Computed values

crystal  symmetry  case  method  density of states N(E) averaged over approximately EF ± 0.2 eV [states/eV per atom]
orthorhombic NbNiGe2Si2  F222, #22  on the lattice of HfNiGe2Si2  GGA-PBEsol  0.629
hexagonal MnAu3B2C2  P-6m2, #187  -  GGA-PBEsol  0.496